DFT results

| formula | system | method | remark | result |
|---|---|---|---|---|
| extra F atom at the dangling bond of a Si atom bound to three C atoms in the vicinity of the SiO2/4H-SiC(1-100) interface | 0.4 Å into the 4H-SiC from interface 2 | HISS | one site in one model; the site was built around H, so may be tight; a lower structure may be missing; not checked against measurements | passivation reaction energy (negative if exothermic) exchanging atoms with F2 molecules (Fermi level at mid-gap of 4H-SiC) -4.78 eV; passivation reaction energy (negative if exothermic) from HF, releasing 1/2 H2 (Fermi level at mid-gap of 4H-SiC) -1.74 eV |
| oxygen-vacancy–fluorine complex near the amorphous SiO2/amorphous InGaZnO4 interface (model no. 2) | depth in a-SiO2 = 1.8 Å, relative to interface 2 | HSE06 hybrid DFT | one site in one model; not checked against measurements | passivation reaction energy (negative if exothermic) exchanging atoms with F2 molecules (Fermi level at mid-gap of amorphous InGaZnO4) -3.94 eV; passivation reaction energy (negative if exothermic) from HF, releasing 1/2 H2 (Fermi level at mid-gap of amorphous InGaZnO4) -1.03 eV |